DD-r²SCANH with spin-orbit coupling predicts that BaO [F-43m] has an excess of the least direct gap over the band gap by DD-r2SCANH of 1.36 eV.

r2SCAN predicts that the (001) surface of VMn4B3 [I4/mcm] has a work function of 4.5 eV.